Computed values

[r²SCAN+rVV10] hydrogen-free a-SiOC containing 9 at.% carbon (Si₄₂C₁₀O₆₄ cell), one NO molecule, energetically preferred site in one glass model, centered 3.12 Å from the nearest atom of the unperturbed network, closest approach N–O at 2.96 Å, guest at rest (remark: the glass is a bond-switching model; the search can miss sites where the gas takes an electron or reacts): highest harmonic vibrational wavenumber of the guest in the rigid glass = 1990 cm-1, 2nd highest harmonic eigenfrequency of the guest with the glass immobilised = 150 cm-1, 3rd highest harmonic normal-mode frequency of the gas species with the glass network fixed = 100 cm-1, 4th highest harmonic frequency of the guest (host atoms fixed) = 80 cm-1, 5th highest harmonic frequency of the guest (host atoms fixed) = 80 cm-1, 6th highest harmonic frequency of the guest (host atoms fixed) = 60 cm-1
[optB86b-vdW] 180°-twisted SnS₂ bilayer with AbC AcB stacking, at 2 GPa vertical pressure, sites listed from the bottom up, capitals for anions (remark: not checked against measurements): change in electrostatic potential from the bottom vacuum to the top vacuum = 38.0 mV, rigid-layer shear mode frequency = 28.6 cm-1, ω_LBM (rigid layers) = 46.1 cm-1, V_top − V_bottom (mean electrostatic potential at each layer's atoms) = 38.3 mV
[ωB97M-V/SMD//B3LYP-D4] aqueous Si-N acid hydrolysis of Si(NHSiH₃)(NH₂)₂-NHSiH₃ (SiN cluster model) with H₃O⁺, plus 3 explicit H2O, etchant conc. 1 M, proceeding associatively (remark: this method missed its lab check): free energy of the pre-reaction complex with respect to the isolated reactants at 25 °C = -11.4 kJ/mol, Gibbs energy of activation Δ‡G for TS1 measured from the isolated reactants (formation of the Si-O bond, 25 °C) = 1.8 kJ/mol, Gibbs free energy of the first intermediate (adduct) relative to the separated reactants at 25 °C = -10.7 kJ/mol, Gibbs energy ΔG at 25 °C of transition state 2 (3 hydrogen transfers) referenced to infinitely separated reactants = 5.7 kJ/mol, Gibbs energy ΔG of the 2nd intermediate (addition complex) relative to the infinitely separated reactants at 25 °C = -57.7 kJ/mol, relative Gibbs energy of intermediate 3 (adduct, 25 °C, separated reactants = 0) = 9.1 kJ/mol
[r²SCAN with semicore states] In-Ga-Zn oxide (amorphous, 2:2:1 metal atomic ratio), O atom (bonded to 1 In, 2 Ga and 1 Zn at 1.85 to 2.37 Å), defect-free, melt-quenched sample 7 (remark: such values missed their lab check; a learned potential made the glass; the sign means little, as η is near 1): oxygen-17 quadrupolar coupling C_Q = 3.47 MHz
[rev-vdW-DF2] bilayer of MoSSe (Se-Mo-S from the bottom) on WSe2 in AbA AcA stacking, bottom-up stacking notation, uppercase anions, strained into a commensurate 1×1 cell (remark: not checked against measurements; sensitive to the choice of valence shells): relative energy with respect to AbA BaB stacking = 73.39 meV per unit cell, interlayer distance between facing atomic planes = 3.761 Å
[ωB97M-V/SMD//B3LYP-D4 with 12 explicit outer waters plus a DLPNO-CCSD(T) correction found without them] dissociation of protonated C₂H₇NO in water (C₂H₈NO⁺ ⇌ C₂H₇NO + H⁺), ligand, in any protonation state: ethanolamine (remark: the method's mean absolute error on like measurements is 1.0 log units): negative base-10 logarithm of the acid dissociation constant at 25 °C = 9.7
[DD-r²SCAN] α-Al₂O₃ in No. 167, aluminum-site cadmium (CdAl), spin magnetic moments of 1 and 0 μB in charge states 0 and -1, respectively (remark: such values missed their lab check): reorganization energy in charge state 0, from the optimized geometry of charge state -1 = 1.06 eV, Huang–Rhys factor in charge state 0, starting from the geometry of charge state -1 = 16, energy of the effective phonon mode at charge 0, 1D configuration coordinate for the 0/-1 transition = 54 meV, reorganization energy in charge state -1, from the optimized geometry of charge state 0 = 1.41 eV, Huang–Rhys factor in charge state -1, starting from the geometry of charge state 0 = 21, energy of the effective phonon mode at charge -1, 1D configuration coordinate for the 0/-1 transition = 60 meV
[binary-encounter-Bethe (BEB) theory on Hartree-Fock orbitals with an ωB97M-V threshold] gaseous ZrF2Cl, name: chlorodifluorozirconium (remark: not checked against measurements; Hartree-Fock's electronic state may differ from DFT's): electron collisional ionisation rate coefficient in a Maxwellian plasma with kT_e = 2 eV = 2.6e-16 m³/s, electron collisional ionisation rate coefficient in a Maxwellian plasma with kT_e = 3 eV = 1.7e-15 m³/s, electron collisional ionisation rate coefficient in a Maxwellian plasma with kT_e = 5 eV = 1e-14 m³/s, electron collisional ionisation rate coefficient in a Maxwellian plasma with kT_e = 10 eV = 5.4e-14 m³/s
[r²SCAN+rVV10] bare RuAl (110) substrate, F atom (bonded to Al of the surface) of reacted XeF2 (split into Xe (on Ru), F (on Al) and F (on Al and Ru)), coverage 1.00 × 10¹⁴ cm⁻² (remark: other products may be lower): d(F–Al_surf) = 1.76 Å, vertical offset Δz from the highest non-H atom of the pre-adsorption surface = 1.5 Å
[harmonic transition-state theory on optB88-vdW//rev-vdW-DF2] CH₂CNHCH₂(ads) → CH₂CNHCH(ads) + H(ads) on CoSi(100) with mixed Co/Si termination (remark: the same calculation in rev-vdW-DF2 missed its lab check on barriers): lg(k_fwd/s⁻¹) at 200 °C = 9.1, lg(k_fwd/s⁻¹) at 300 °C = 9.8, lg(k_fwd/s⁻¹) at 400 °C = 10.3, base-10 logarithm of the per-site reverse rate constant in s⁻¹ at 300 °C and unit coverages = 9.7
[ωB97M-V//ωB97X-D3(BJ)] gas-phase reaction NH3 + SiH(NH2)3 → H2 + Si(NH2)4, second reactant: a molecular model of a hydride on nitride; surface modeled: silicon nitride (remark: not checked against measurements): activation enthalpy at 298 K relative to the separated reactants on the singlet surface = 131.4 kJ/mol
[ωB97M-V//ωB97X-D3(BJ)] gas-phase fragmentation of the InFCl⁻ anion to Cl⁻ and neutral InF (remark: not checked against measurements): ΔE_diss(0 K) = 1.40 eV
[r²SCAN+rVV10] Ca,O-codoped wurtzite AlN with 2.08% of the cation sites occupied by Ca and 2.08% of the anion sites by O, zero stress, single Al₄₇CaN₄₇O SQS, monodomain state: frozen-ion piezoelectric stress coefficient e33 = -0.42 C m⁻², internal-strain term of e33 = 1.97 C m⁻², clamped-ion elastic stiffness constant c33 = 460 GPa
[rev-vdW-DF2//r²SCAN+rVV10] bare Ru(0001), (tert-butyl)(dimethylamino)dimethylsilane adsorbed, 1.01 nm² cell (remark: this method missed its lab check on desorption): molecular adsorption energy, E(surface + molecule) − E(surface) − E(molecule) = -0.98 eV
[r²SCAN-D4//ωB97X-D3(BJ)] reaction of HfCl₄ with HCOOH to form Hf(HCOO)Cl₃ and HCl in the gas phase (remark: the same calculation in ωB97M-V missed its lab check on activation energies): activation enthalpy at 298 K relative to the separated reactants on the singlet surface = 3.4 kJ/mol
[ωB97M-V//ωB97X-D3(BJ)] gaseous Nb(OEt), name: ethoxoniobium (remark: the singlet is spin-contaminated, so the true gap may differ much): ΔE_elec(singlet − quintet) = 0.61 eV